Calculated properties

Within r2SCAN+rVV10, the reaction C4H10O3P* + H2 → BuPO3H2 + H* at a full inhibitor layer of butylphosphonic acid (bound by BuPO3H2 → PC4H10O3* + ½ H2; 5.6 per nm²) on bare TiN(100) (1.78 nm² cell) (remark: this method missed its lab check on layers' densities and losses; a higher saddle may lie on the way) is found to have an E_TS relative to the separated reactants of 2.65 eV and a maximum barrier from a local minimum on the reaction path of 1.45 eV.

Within rev-vdW-DF2//r2SCAN+rVV10, the reaction C4H9S* + H2 → BuSH + H* at a full inhibitor layer of butanethiol (bound by BuSH + OH* → C4H9S* + H2O; 3.8 per nm²) on native-oxide model for ruthenium consisting of a disordered RuO2 layer on Ru(0001) with 3.8 OH per square nanometre (1.57 nm² cell) (remark: r2SCAN+rVV10 missed its lab check on layers' densities and losses; a structure isn't fully relaxed; its electronic state is in doubt; one patch of a glass that a learned potential made; other bonds change too) is found to have a reaction energy from the separated reactants to the adsorbed products of -0.12 eV and an E_des of the gaseous product of 1.79 eV.

The reaction Ru(EtCp)* + H2 → RuH(EtCp)* + H* (with that H on an atom that held the fragment) on amorphous Si3N4 with 4.3 NH2 and 4.3 NH per nm², carrying the product of N-H* + Ru(EtCp)(NC4H4) → N-Ru(EtCp)* + pyrrole (1.16 nm² cell) was studied in r2SCAN+rVV10 (remark: its edge-sharing tetrahedra may be unusually reactive; one patch of a glass that a learned potential made; the precursor's own reaction is doubtful; the slab has a lower form), where its H-N distance of the bond formed in the reaction, in the product geometry equals 1.01 Å and its Ru-H distance of the bond formed in the reaction, in the product geometry equals 1.64 Å.

Within transition-state theory on optB88-vdW//r2SCAN+rVV10, H2 adsorbed on Si(100)-(2×1), with one H on each dimer atom, carrying the product of Si-H* + Ru(C6H6)(chd) → Si-Ru(C6H6)(chd·H)* (1.18 nm² cell) (remark: not checked against measurements) is found to have an Arrhenius activation energy for molecular desorption (250 °C) of 0.02 eV, a common logarithm of k_des in s⁻¹ for the molecularly adsorbed species leaving intact at 150 °C of 12.1, a common logarithm of k_des in s⁻¹ for the molecularly adsorbed species leaving intact at 250 °C of 12.2, a common logarithm of k_des in s⁻¹ for the molecularly adsorbed species leaving intact at 350 °C of 12.2 and a common logarithm of k_des in s⁻¹ for the molecularly adsorbed species leaving intact at 450 °C of 12.2.